When hcp Ru(10-11) under a thin melt-quenched RuO2 layer (layer of 43 atoms per nm², mean of 2 samples, cut with its top layer 0.34 Å above the next, 105 Å² surface cell) is calculated with r2SCAN + Boltzmann transport (remark: this method missed its lab check; a learned potential made the layer), the diffuse scattering fraction 1 - p (0 for specular scattering) is 0.864, the current-direction-averaged slope of film resistivity versus inverse thickness per surface, thick-film limit is 7.79 μΩ cm nm, the thickness-normalized surface resistivity contribution, Δρ·t per surface, thick film, [1-210] current direction is 7.57 μΩ cm nm and the thickness-normalized surface resistivity contribution, Δρ·t per surface, thick film, [10-1-2] current direction is 8.00 μΩ cm nm.
We ran PBEsol+SOC + Boltzmann transport on I4/mmm Pt2Si(112) with 14.6 O atoms per nm², deposited at random and annealed (mean of 2 samples, 137 Å² surface cell) (remark: the same calculation in r2SCAN missed its lab check on pure metals) and found that its diffuse scattering fraction 1 - p (0 for specular scattering) is 0.868, its current-direction-averaged slope of film resistivity versus inverse thickness per surface, thick-film limit is 27.02 μΩ cm nm, its thickness-normalized surface resistivity contribution, Δρ·t per surface, thick film, [11-1] current direction is 25.68 μΩ cm nm and its thickness-normalized surface resistivity contribution, Δρ·t per surface, thick film, [1-10] current direction is 28.40 μΩ cm nm.